Formula & Space group & Method & Result \\
\hline
patronite VS4 & - & r2SCAN+rVV10 & conduction-band density-of-states effective mass 7.6 m0; CB effective density of states at room temperature 5.3e+20 cm^-3; energy distance to the next-lowest conduction band with the same spin orientation 0.00 eV; effective mass of holes 2.4 m0; hole density-of-states effective mass 3.9 m0; VB effective density of states at room temperature 2e+20 cm^-3 \\
C6H4MoN6O8Zn2 & I-42m & r2SCAN+rVV10 & conduction-band density-of-states effective mass 7.9 m0; CB effective density of states at room temperature 5.6e+20 cm^-3; ΔE to next CB 0.05 eV; effective mass of holes 27 m0; hole density-of-states effective mass 12 m0; VB effective density of states at room temperature 9.8e+20 cm^-3 \\
C15H14O2S & P-1 & r2SCAN+rVV10 & conduction-band density-of-states effective mass 7.7 m0; CB effective density of states at room temperature 5.4e+20 cm^-3; ΔE to next CB 0.20 eV; effective mass of holes 7.5 m0; hole density-of-states effective mass 8.9 m0; VB effective density of states at room temperature 6.6e+20 cm^-3 \\
CdGdKTe3 & Cmcm, orthorhombic & r2SCAN+rVV10 & conduction-band density-of-states effective mass 24 m0; CB effective density of states at room temperature 3e+21 cm^-3; energy distance to the next-lowest conduction band with the same spin orientation 0.00 eV; effective mass of holes 0.57 m0; hole density-of-states effective mass 0.85 m0; VB effective density of states at room temperature 2e+19 cm^-3 \\
MgHg3Se4 & P-43m & r2SCAN+rVV10 & conduction-band density-of-states effective mass 0.040 m0; CB effective density of states at room temperature 2e+17 cm^-3; ΔE to next CB 2.48 eV; effective mass of holes 0.80 m0; hole density-of-states effective mass 2.3 m0; VB effective density of states at room temperature 9e+19 cm^-3 \\
KLaN4H8 & C2/c, monoclinic & r²SCAN & conduction-band density-of-states effective mass 0.51 m0; CB effective density of states at room temperature 9.2e+18 cm^-3; ΔE to next CB 1.23 eV; effective mass of holes 4.9 m0; hole density-of-states effective mass 4.4 m0; VB effective density of states at room temperature 2.3e+20 cm^-3 \\
C18H30O24Zn3 & C2, monoclinic & r2SCAN+rVV10 & conduction-band density-of-states effective mass 9.8 m0; CB effective density of states at room temperature 7.8e+20 cm^-3; ΔE to next CB 0.24 eV; effective mass of holes 22 m0; hole density-of-states effective mass 16 m0; VB effective density of states at room temperature 1.5e+21 cm^-3 \\
PdKRb2O2 & Pnnm, orthorhombic & r2SCAN+rVV10 & conduction-band density-of-states effective mass 18 m0; CB effective density of states at room temperature 2e+21 cm^-3; energy distance to the next-lowest conduction band with the same spin orientation 0.00 eV; effective mass of holes 11 m0; hole density-of-states effective mass 11 m0; VB effective density of states at room temperature 9.6e+20 cm^-3 \\
RbV3O6(SeO3)2 & P63 & r²SCAN & conduction-band density-of-states effective mass 15 m0; CB effective density of states at room temperature 1.5e+21 cm^-3; ΔE to next CB 0.00 eV; effective mass of holes 4.8 m0; hole density-of-states effective mass 14 m0; VB effective density of states at room temperature 1.3e+21 cm^-3 \\
HfZnBa2Se5 & Cmc2_1, orthorhombic & r2SCAN+rVV10 & conduction-band density-of-states effective mass 0.77 m0; CB effective density of states at room temperature 1.7e+19 cm^-3; ΔE to next CB 0.23 eV; effective mass of holes 1.1 m0; hole density-of-states effective mass 1.1 m0; VB effective density of states at room temperature 2.9e+19 cm^-3 \\
PbAg2F4 & I4_1/amd, tetragonal & r²SCAN & conduction-band density-of-states effective mass 7.9 m0; CB effective density of states at room temperature 5.5e+20 cm^-3; ΔE to next CB 1.07 eV; effective mass of holes 5.2 m0; hole density-of-states effective mass 5.6 m0; VB effective density of states at room temperature 3.3e+20 cm^-3 \\
Cs2KZn2F7 & I4/mmm & r²SCAN & conduction-band density-of-states effective mass 0.48 m0; CB effective density of states at room temperature 8.3e+18 cm^-3; ΔE to next CB 1.34 eV; effective mass of holes 3.2 m0; hole density-of-states effective mass 15 m0; VB effective density of states at room temperature 1.5e+21 cm^-3 \\